crystal & space group & system & method & remark & ¹⁷O A-tensor eigenvalue of smallest magnitude [MHz] & intermediate-magnitude principal value of the ¹⁷O hyperfine tensor [MHz] & ¹⁷O HFC principal value Aii (greatest in magnitude) [MHz] & core-polarization contribution to the ¹⁷O isotropic hyperfine coupling constant [MHz] \\
\hline
rutile GeO2 & P42/mnm & Zn on Ge's site, charge 0, spin 1, about Cs symmetry, nucleus: O with 2 Ge at 1.81 to 1.83 Å and 1 Zn at 1.95 Å, 4.04 Å from the atom with the most spin & HSE06 & - & 1.23 & 1.24 & -16.2 & 4.71 \\
α-aluminium oxide & - & Zn–C defect pair (ZnAl–CO), charge 0, spin 1/2, about C1 symmetry, nucleus: O with 4 Al at 1.83 to 1.98 Å, 2.5 Å from the atom with the most spin & HSE06 & this charge is never the stable one & -13.4 & -13.4 & -41.1 & 7.21 \\
cubic yttrium(III) oxide & Ia-3 & H–Ge defect pair (Hᵢ–Ge_Y), charge -1, spin 1/2, on the Y site with 6 O at a mean 2.28 Å, about C1 symmetry, nucleus: O with 1 H at 0.99 Å and 3 Y at 2.28 to 2.38 Å, 3.23 Å from the atom with the most spin & HSE06 & this charge is never the stable one & -29.9 & -30.1 & -49.0 & 4.63 \\
magnesia (MgO) & Fm-3m & Ti–Ga defect pair (TiMg–GaMg), charge -1, spin 1, about C2v symmetry, nucleus: O with 5 Mg at 2.08 to 2.12 Å and 1 Ti at 2.28 Å, 2.28 Å from the atom with the most spin, mean of 2 alike & HSE06 & - & -1.01 & 1.80 & 2.20 & 0.14 \\
monoclinic zirconium oxide & P2₁/c & Nb–Cl defect pair (NbZr–ClO), charge +1, spin 1/2, on the O site with 3 Zr at a mean 2.09 Å, about C1 symmetry, nucleus: O with 1 Nb at 2.03 Å and 3 Zr at 2.16 to 2.29 Å, 2.03 Å from the atom with the most spin & HSE06 & - & 5.89 & 7.27 & -17.6 & 4.61 \\
polar orthorhombic hafnium dioxide & Pca2₁ & vacancy–Y defect pair (VO–YHf), charge 0, spin 1/2, on the O site with 3 Hf at a mean 2.10 Å, about C1 symmetry, nucleus: O with 3 Hf at 2.07 to 2.16 Å and 1 Y at 3.01 Å, 4.76 Å from the atom with the most spin & HSE06 & the electron may be partly the host's own & -6.99 & -7.12 & -17.0 & 2.42 \\
wurtzite zinc(II) oxide & - & Ga–Cu defect pair (GaZn–CuZn), charge +1, spin 1/2, about C1 symmetry, nucleus: O with 1 Ga at 1.84 Å, 2 Zn at 2.01 Å and 1 Cu at 2.20 Å, 2.2 Å from the atom with the most spin & HSE06 & - & 1.08 & 1.78 & 3.10 & 0.16 \\
beta-Ga2O3 & C2/m & Al on Ga's site next to Li on Ga's site, charge 0, spin 1, on the Ga site with 4 O at a mean 1.84 Å and the Ga site with 6 O at a mean 2.00 Å, about C1 symmetry, nucleus: O with 2 Ga at 1.89 to 2.01 Å and 1 Li at 1.96 Å, with the most spin & HSE06 & - & 32.6 & 33.8 & -155 & 53.8 \\
rutile TiO2 & P42/mnm & Ir on Ti's site, charge +2, spin 3/2, about D2h symmetry, nucleus: O with 3 Ti at 1.93 to 2.00 Å, 3.5 Å from the atom with the most spin, mean of 4 alike & HSE06 & - & 0.21 & 0.38 & -1.39 & 0.40 \\
disilicon dinitride oxide (Si₂N₂O) & Cmc2₁ & O–Al defect pair (ON–AlSi), charge -1, spin 1/2, about C1 symmetry, nucleus: O with 1 Si at 1.59 Å and 1 Al at 1.74 Å, part of the defect, 2.73 Å from the atom with the most spin & HSE06 & this charge is never the stable one & 0.00 & 0.49 & 0.53 & -0.03 \\